cubic Fe(110)/ferroelectric orthorhombic HfO2(110) stack; r2SCAN+rVV10; shortest distance across the interface: 1.96 angstrom; dipole potential step across the interface: 1.51 eV
MAX-phase Zr2InN(0001)/cubic KTaO3(100) stack; r2SCAN+rVV10; shortest distance across the interface: 2.07 angstrom; dipole potential step across the interface: 2.64 eV
P6/mmm YCu5(0001) on P63/mmc BN(0001); r2SCAN+rVV10; shortest distance across the interface: 2.90 angstrom; dipole potential step across the interface: 1.37 eV
cubic TiC(100)/cubic Li3Sb(100) stack; r2SCAN+rVV10; shortest distance across the interface: 2.05 angstrom; dipole potential step across the interface: 1.83 eV
body-centered tetragonal In(101)/rhombohedral Ga2O3(0001) stack; r2SCAN+rVV10; shortest distance across the interface: 2.38 angstrom; dipole potential step across the interface: -0.300 eV
Fm-3m Au(100) on P4/nmm LaOCl(001), fit 2; r2SCAN+rVV10; shortest distance across the interface: 2.80 angstrom; dipole potential step across the interface: 0.574 eV
rock-salt KF(100)/SiO2(001) (P43212) stack; r2SCAN+rVV10; shortest distance across the interface: 1.61 angstrom; dipole potential step across the interface: -1.78 eV
cubic CoSi(100)/rock-salt MgO(100) stack, fit 2; r2SCAN+rVV10; shortest distance across the interface: 2.22 angstrom; dipole potential step across the interface: 2.52 eV
fcc Ag(100)/tetragonal BaWO4(001) stack; r2SCAN+rVV10; shortest distance across the interface: 2.51 angstrom; dipole potential step across the interface: 0.757 eV
cubic Fe(100)/zinc-blende AlSb(100) stack, fit 2; r2SCAN+rVV10; shortest distance across the interface: 2.42 angstrom; dipole potential step across the interface: -0.952 eV
fcc Al(100)/hexagonal PbI2(0001) stack; r2SCAN+rVV10; shortest distance across the interface: 3.65 angstrom; dipole potential step across the interface: 0.138 eV
Im-3m W(100) on P63mc AlN(10-10), fit 2; r2SCAN+rVV10; shortest distance across the interface: 2.34 angstrom; dipole potential step across the interface: 0.856 eV
C2/m TaSb2(10-1) on Pnma SrGd2O4(001); r2SCAN+rVV10; shortest distance across the interface: 1.92 angstrom; dipole potential step across the interface: 1.18 eV
orthorhombic FeAl3Si2(001)/antifluorite K2Te(110) stack; r2SCAN+rVV10; shortest distance across the interface: 2.58 angstrom; dipole potential step across the interface: 1.86 eV
P63/mmc Cd(0001) on F-43m BAs(111)B, fit 2; r2SCAN+rVV10; shortest distance across the interface: 2.73 angstrom
δ-Ni2Si(001)/zinc-blende AlSb(110) stack; r2SCAN+rVV10; shortest distance across the interface: 2.39 angstrom; dipole potential step across the interface: 0.138 eV
hexagonal C(0001)/cubic K2Se(111) stack; r2SCAN+rVV10; shortest distance across the interface: 3.18 angstrom; dipole potential step across the interface: 0.976 eV
fcc Au(111)/rhombohedral GaBO3(10-11) stack; r2SCAN+rVV10; shortest distance across the interface: 2.27 angstrom; dipole potential step across the interface: -0.221 eV
hexagonal TaB2(0001)/hexagonal AlN(0001)B stack, fit 2; r2SCAN+rVV10; shortest distance across the interface: 2.06 angstrom; dipole potential step across the interface: -0.486 eV
P-3m1 Ta2C(10-10) on Fd-3m C(111), fit 4; r2SCAN+rVV10; shortest distance across the interface: 2.10 angstrom
bcc K(110)/cubic NaF(100) stack, fit 2; r2SCAN+rVV10; shortest distance across the interface: 3.03 angstrom; dipole potential step across the interface: 1.30 eV
TaN(10-11) (P-62m)/orthorhombic CaZrO3(100) stack; r2SCAN+rVV10; shortest distance across the interface: 1.92 angstrom; dipole potential step across the interface: 0.842 eV
Pnma Ir2Si(001) on Fd-3m Si(110), fit 2; r2SCAN+rVV10; shortest distance across the interface: 2.31 angstrom; dipole potential step across the interface: -0.00412 eV
L21 Co2FeAl(110)/tetragonal ZnF2(100) stack; r2SCAN+rVV10; shortest distance across the interface: 1.81 angstrom; dipole potential step across the interface: -1.52 eV